Simulation summary

Calculations on the 30-degree Shockley partial in BP (boron phosphide) in F-43m, cubic (Burgers vector 1/6⟨112⟩, line along ⟨110⟩, glide plane (111), core structure: glide set, with its core atoms paired along the line, dipole array with cores 15 Å apart) with r2SCAN (remark: not checked against measurements) yield a lower end of the bond-angle range at the P core of 92 degrees, a θ_max at the P core of 123 degrees, a lowest Voronoi volume change per atom with respect to the bulk, P core of -5.1 % and a maximum change in atomic Voronoi volume relative to bulk at the P core of 10.0 %.

With r2SCAN, we obtain for the perfect a-type screw dislocation in the basal plane of ZnO (zinc oxide) in P6_3mc, hexagonal (Burgers vector 1/3⟨11-20⟩, line along ⟨11-20⟩, core structure: shuffle set, in the middle of a six-membered ring, dipole array with cores 16 Å apart) (remark: not checked against measurements) a θ_min (dislocation core) of 88 degrees, a widest bond angle at the dislocation core of 132 degrees, a minimum relative change in atomic Voronoi volume at the dislocation core, relative to bulk of -2.6 % and a max. ΔV/V_bulk of the atomic Voronoi cells at the core of 0.6 %.